Calculated properties

| Compound | Space group | System | Theory | Remark | Highest-frequency Γ mode without LO–TO splitting [cm^-1] |
|---|---|---|---|---|---|
| HfZrO4 | I41/a | +1% biaxial strain in the (001) plane, other dimensions held | DFT-PBEsol | without LO-TO splitting | 684 |
| Fe2NiSi | #123 | - | PET-OMat-S (machine-learned potential) | without LO-TO splitting | 343 |
| Mg4IrAuIn2 | #187 | - | DFT-HSE06 | without LO-TO splitting | 300 |
| La2AgPb | #225 | - | optB86b-vdW | without LO-TO splitting | 114 |